With r²SCAN+rVV10, we obtain for C10H15N3O8 (space group P1, No. 1) an electron mass (at 12° from [111]) of 7.4 m_e, an electron mass (at 24° from [1−11]) of 13 m_e and an electron mass (at 28° from [11−1]) of 20 m_e. Calculations on ScTmO2Se (space group P21/m, No. 11) with DFT (r2SCAN) yield an electrons per atom (filled shells, Se 4p) of 4.9 and a band centre from the valence band top (filled shells, Se 4p) of -1.63 eV.